DFT results

1. hydroxylated α-cristobalite SiO2(101) (single silanols, 4.9 OH/nm²), band of the antisymmetric deformation of CH3 bonded to N (8 modes per cell) at the reacting site after the step Hf-O-H* + SiH(NMe2)3 → Hf-O-SiH(NMe2)2* + HNMe2 (earlier: HfCl4 binds at O-H and loses Cl as HCl, then H2O replaces the grafted group's Cl with OH, releasing HCl (three times)), simulation cell of 1.6 nm²: PBEsol (remark: not checked against measurements; the product may have lower forms; rough, from few k-points) infrared intensity (per cell, summed over both in-plane directions) 96 km/mol